DFT results

When orthorhombic RhTa (Pmma, no. 51) is calculated with r2SCAN meta-GGA, the ΔEf is -0.5 eV atom⁻¹.
We ran r2SCAN meta-GGA on monoclinic potassium tetrachloroplumbate(II) (K2PbCl4) (C2/m, no. 12) ((001) biaxial strain, ε = +0.8%) and found that its average volume per atom is 32 Å³/atom.
When Rb2TlTb3S6 (C2/m) is calculated with TASK, the net magnetization is 1.5 μ_B/atom.
We ran DFT-LDA on triclinic Pd2IrGe4 (P-1, no. 2) ([001] axis strained by +2%, remaining dimensions unchanged) and found that its electronic DOS in a window of about ±0.2 eV centered on the Fermi energy is 0.340 states/eV per atom.
We ran r2SCAN+D3(BJ) on tetragonal PdN2F14 (I4/m, no. 87) ((001) biaxial strain, ε = +3%) and found that its average volume per atom is 13 Å³/atom.
When NaAg3HfS4 (Ima2) is calculated with MS0, the directional harmonic mean hole mass ⟨1/mh*⟩⁻¹ is 1.443 m₀.
We ran PET-OMat-S (machine-learned potential) on rhombohedral MoTi3Si4C8 (R3m, no. 160) and found that its lowest zone-center optical phonon frequency (negative if imaginary) is 43.87 cm^-1.
When hexagonal GaMnO3 (P6_3/mmc, no. 194) is calculated with SCAN (remark: doubtful: it includes the strain energy of another functional's geometry), the ΔEf is -2.0 eV atom⁻¹.
When hexagonal GaYCO (P6_3mc, no. 186) is calculated with HSE06 hybrid DFT, the absorption edge at α = 10 μm⁻¹ is 3.810 eV, the reflectivity at 589 nm is 21.50 %, the refractive index at a wavelength of 589 nm is 2.729, the optical extinction coefficient at a wavelength of 589 nm is 0.000, the refractive index at a wavelength of 193 nm is 2.408 and the optical extinction coefficient at a wavelength of 193 nm is 1.190.
We ran PET-OMat-S (machine-learned potential) on tetragonal AlFe2Ti (P4/mmm, no. 123) ((100) biaxial strain, ε = -1.5%) and found that its average volume per atom is 12 Å³/atom.
We ran DFT (PBEsol) on HfZrCo2Au2Zn2 (P-4m2) and found that its electronic DOS in a window of about ±0.2 eV centered on the Fermi energy is 0.696 states/eV per atom, its spin polarization near EF is -11.97 % and its maximum local spin moment is 0.826 Bohr magnetons.
We ran DFT (PBEsol) on triclinic InAl3P4S12Se4 (P1, no. 1) (fixed Al3GaP4S12Se4 cell) and found that its directional harmonic mean hole mass ⟨1/mh*⟩⁻¹ is 0.757 m₀ and its median energy of optical transitions is 5.393 eV.